{"compound": "MgScNO", "space_group": "Pbcm", "system": "at 4.5 GPa", "method": "r2SCAN meta-GGA", "remark": "doubtful", "hole conductivity effective mass (directional harmonic mean) [m₀]": 0.509}
{"compound": "LuHfZr2N4", "space_group": "#10", "method": "DFT (PBEsol)", "remark": "without LO-TO splitting", "maximum zone-center phonon frequency (no LO-TO splitting) [cm-1]": 561}
{"compound": "U2N3", "space_group": "P-3m1", "method": "DFT (PBEsol)", "remark": "without LO-TO splitting", "maximum zone-center phonon frequency (no LO-TO splitting) [cm-1]": 486}
{"compound": "BaSc2B2O7", "space_group": "#63", "method": "HSEsol", "calculated bandgap [eV]": 6.3}